DFT results

hexagonal AgTe2 (P63/mmc) by r2SCAN+rVV10 => D(EF) with spin-orbit interaction 0.45 per eV per atom
SrMgAgAu (R3m) by DFT-r2SCAN => modulus of elasticity in shear 20.8 GPa, E-modulus 53.9 GPa, Poisson ratio (ν) 0.30, ρ 6.81 g/cc, bulk modulus 41.8 GPa, elastic anisotropy (universal index) 0.30
orthorhombic Al4O7Sn (Pmn21), recoil-free γ-ray resonance absorption by tin-119 by DFT-r2SCAN => Sn IS vs. CaSnO3 or SnO2 3.43 mm/s, tin quadrupole splitting Δ 1.60 mm/s, electric field gradient Vzz at Sn -19.3 ×10²¹ V/m², EFG asymmetry parameter η at the Sn site 0.01
Cs2TiSnO4 (Pmmn) by DFT-r2SCAN => average QTAIM atomic volume of Cs 34.0 Å^3, average QTAIM atomic volume of Ti 8.4 Å^3, average QTAIM atomic volume of Sn 24.7 Å^3, average QTAIM atomic volume of O 17.5 Å^3
rhombohedral AgAsO8S2 (R-3) by DFT-r2SCAN => mh* (ab plane) 2.4 m_e, mh* (∥ c) 5.1 m_e
trigonal AgAsO8V2 (P-3m1) by DFT-r2SCAN => effective mass of electrons 2.00 m_e
orthorhombic La4LiNiO8 (Cmmm) by r2SCAN+U => paramagnetic Curie–Weiss temperature -3.4 K
orthorhombic In3Mg8Sn2 (Cmmm) by DFT-r2SCAN => unscreened Drude plasma frequency ħω_p 2.87 eV, minimum Drude plasma frequency over polarization directions 1.84 eV, energy of the lowest-lying plasmon 11.63 eV, αs (opaque sample) 38 %, visible transmittance T_vis at a film thickness of 10 nm 10 %, spectral extent of optical hyperbolicity 0.16 eV